Computed values

According to r²SCAN, Al₅Sr₃Ba₂Ge (space group P-6m2, hexagonal) has a reflection dip wavelength λ_dip of 440 nm and a reflectivity at the dip of 45 %.
At the r²SCAN level, Al₄Zn₉Ba (space group I4/mcm, tetragonal) shows a reflection dip wavelength λ_dip of 570 nm and a reflectivity at the dip of 69 %.
According to r²SCAN, MoHf₂ (space group I4/mmm, tetragonal) has a reflection dip wavelength λ_dip of 550 nm and a reflectivity at the dip of 43 %.
According to r²SCAN, SnGaRu₂ (space group Fm-3m, cubic) has a reflection dip wavelength λ_dip of 410 nm and a reflectivity at the dip of 37 %.
At the r²SCAN level, MoRh6Pd (space group P4/mmm) shows a reflection dip wavelength λ_dip of 420 nm and a reflectivity at the dip of 73 %.
According to r²SCAN, InZrHf₂ (space group I4/mmm, tetragonal) has a reflection dip wavelength λ_dip of 410 nm and a reflectivity at the dip of 46 %.
According to r²SCAN, V₄GeC₂As (space group P-6m2, hexagonal) has a reflection dip wavelength λ_dip of 420 nm and a reflectivity at the dip of 38 %.
According to r²SCAN, YMgZn2 (space group Fm-3m) has a reflection dip wavelength λ_dip of 580 nm and a reflectivity at the dip of 38 %.
According to r²SCAN, Ti₄CN₃ (space group Pm-3m, cubic) has a reflection dip wavelength λ_dip of 490 nm and a reflectivity at the dip of 23 %.
At the r²SCAN level, Al₂Zn₂Ba (space group I4/mmm, tetragonal) shows a reflection dip wavelength λ_dip of 480 nm and a reflectivity at the dip of 51 %.
According to r²SCAN, FeBaSi₃ (space group I4mm, tetragonal) has a reflection dip wavelength λ_dip of 560 nm and a reflectivity at the dip of 44 %.
According to r2SCAN+U, Cu6FeO8 (space group Fm-3m) has a reflection dip wavelength λ_dip of 420 nm and a reflectivity at the dip of 19 %.